| Crystal | Symmetry | System | Functional | Remark | Result |
|---|---|---|---|---|---|
| Fe3PtNi12 | P4/mmm | - | DFT-PBEsol | - | cell volume per atom 10.9 Å^3/atom |
| Cd3PbS2Te2 | Pm | - | hybrid DFT (HSE06) | - | computed band gap 0.62 eV |
| MgPbSnTe3 | P3m1 | uniaxial [0001] strain of -1.5% | DFT (LDA) | - | cell volume per atom 29.0 Å^3/atom |
| Co5Pd2Ni5 | C2/m | (010) plane strained biaxially by -3% | PET-OMat-S (machine-learned potential) | - | total energy per atom referenced to zero strain 17.66 meV per atom; avg. in-plane stress (+ = tension) -8.790 GPa |
| SnIn2Se2Te2 | Imm2 | - | GAM | doubtful: it includes the strain energy of another functional's geometry | heat of formation -0.05 eV per atom |
| BiV2F9 | P321 | - | PET-OMat-S (machine-learned potential) | doubtful: it relaxed to a cell whose proportions differ from the given one's by over 8%; without LO-TO splitting | top zone-centre optical mode 613 cm⁻¹ |
| SnS2 | - | 2D sheet, in-plane strain: +3%, biaxial | HSE06@PBE | - | computed minimum direct band gap 2.651 eV |
| RbSeO2F | P21/m | - | mBJ | doubtful | orientationally averaged effective hole mass (harmonic average) 4.746 m_e |
| KCN5O2 | P21/c | - | DFT-PBEsol | - | computed band gap 2.69 eV |
| ordered Cd0.875Hg0.125S0.75Se0.25 | P3m1 | - | HSEsol | - | computed band gap 1.05 eV |
| LaAu4Pb3 | P4/mmm | - | r²SCAN+rVV10 | doubtful | density of states within about 0.2 eV of the Fermi energy 0.358 states/eV per atom |
| TaNbO | P4mm | - | HSE06+D3(BJ) | - | heat of formation -1.16 eV per atom |